First-principles data

Task: estimate the rev-vdW-DF2//r²SCAN+rVV10 result for the reaction H(surface) + HF(g) → F(surface) + H2(g) on H-terminated Si(110) (one H per top Si atom) with 0.8 H per nm² replaced by F (1.25 nm² cell) (remark: r2SCAN+rVV10 missed its lab check on metals).
Answer: average ΔE of reaction over the coverage range from zero to the present coverage -0.99 eV